Calculated properties

tetragonal La₂AuGa₇ (P-4m2), copper-on-gold substitution, sublattice concentration 1/4; PET-OMAD-S (machine-learned potential); substitution energy: 0.59 eV
hexagonal Sr₂NiZn₂P₃ (P6₃/mmc), barium-on-strontium substitution, sublattice concentration 1/12; r2SCAN+rVV10; density of states within about 0.4 eV of the Fermi level: 0.313 states/eV per atom; largest spin moment on one atom: 0.242 μB
AlCoNiCu (Pmmm); HSE03 (remark: doubtful); volume: 12.0 Å³/atom
hexagonal Y₃Cu₂In₃ (P-62m); r2SCAN; density of states within about 0.2 eV of the Fermi level: 0.537 states/eV per atom
tetragonal CsF₂ (I4/mmm), neutral oxygen interstitial, 30-atom supercell; PBEsol; calculated widest gap near the Fermi level: 1.412 eV; calculated gap between filled and empty levels: 1.412 eV
rhombohedral MgLa₂SnO₆(11-20) slab (R-3), 8.5 Å thick film; r2SCAN; surface energy: 1.22 J/m2
tetragonal Ta₄Ru(100) slab (I4/m), 10.8 Å thick film; mBEEF; work function: 3.83 eV
Ba2Mg3AlGe4 (P-4m2); r2SCAN+D3(BJ)-ATM+SOC; density of states within about 0.4 eV of the Fermi level: 0.173 states/eV per atom
triclinic W₂MoS₆ (P1), chlorine-on-sulfur substitution (site 5 of 6), sublattice concentration 1/24; rVV10; substitution energy: 1.18 eV
triclinic MgCd₄S₃Se₂ (P1), neutral selenium-on-sulfur antisite defect (next to 1 Cd and 3 Mg), 30-atom supercell, referenced to the pure elements; SOGGA (remark: doubtful: it includes the strain energy of another functional's geometry); formation energy: 0.26 eV
monoclinic AlGaS₂Se (Cc); r2SCAN; bulk modulus: 33 GPa
orthorhombic Pd₂Al (Pnma), antimony-on-palladium substitution (site 2 of 2), sublattice concentration 1/16; HSE06; substitution energy: 1.31 eV
trigonal Hf₃RhCo₂Al₃ (P31m), neutral aluminum-on-cobalt antisite defect, 27-atom supercell, referenced to the pure elements; r2SCAN; formation energy: 0.02 eV
monoclinic FePdSb₄(010) slab (P2₁/c), 12.7 Å thick film; HISS (remark: doubtful: the cells may differ in a second way, such as a distortion that only some of them made, so their differences needn't come from the stated change); density of states within about 0.2 eV of the Fermi level: 0.179 states/eV per atom
trigonal TiTaGe (P31m), neutral vacant titanium site, 27-atom supercell; HSE06; density of states within about 0.4 eV of the Fermi level: 0.306 states/eV per atom
orthorhombic MgHgSeTe (Pmm2), neutral vacant mercury site, 32-atom supercell, referenced to the pure elements; r2SCAN+D3(BJ) (remark: doubtful: it includes the strain energy of another functional's geometry); formation energy: 2.40 eV